[r²SCAN] CrWNi10 intermetallic in Cm (remark: doubtful: it includes the strain energy of another functional's geometry): formation energy from the elements = 0.1 eV atom⁻¹
[vdW-DF] FeCoPtNi intermetallic in Pmmm (remark: doubtful: it includes the strain energy of another functional's geometry): formation energy from the elements = -0.1 eV atom⁻¹
[OFR2] Pt7Sn intermetallic in Fm-3m: formation energy from the elements = -0.2 eV atom⁻¹
[LDA+SOC] alpha-HgS (remark: doubtful: it includes the strain energy of another functional's geometry): formation energy from the elements = -0.2 eV atom⁻¹ [lab value: formation enthalpy = -58.2 kJ/mol (α (cinnabar), 298 K)]
[HSE06] ZrCuAl intermetallic in Imma (remark: doubtful: it includes the strain energy of another functional's geometry): formation energy from the elements = -0.4 eV atom⁻¹
[r²SCAN] Ru5CuAl6 intermetallic in Cmmm: formation energy from the elements = -0.7 eV atom⁻¹
[SCAN] silver vanadium oxide (AgVO3) in R-3: formation energy from the elements = -1.9 eV atom⁻¹
[PBEsol] indium bismuth sulfide (In5Bi3S3) in Pmm2: formation energy from the elements = -0.1 eV atom⁻¹
[PBEsol] In2B3As3Sb2 in Imm2: formation energy from the elements = 0.3 eV atom⁻¹
[SCAN] TaNbCo3Al3 intermetallic in P4mm (remark: doubtful: it includes the strain energy of another functional's geometry): formation energy from the elements = -0.2 eV atom⁻¹
[PBEsol] Ta2MoSi2C5 in P3m1, P3m1 ordering, 36% unlike pairs: formation energy from the elements = 0.1 eV atom⁻¹
[HSE06] AlAs in Cmcm: formation energy from the elements = -0.3 eV atom⁻¹ [lab value: AlAs (F-43m): formation enthalpy = -116.3 kJ/mol (298.15 K)]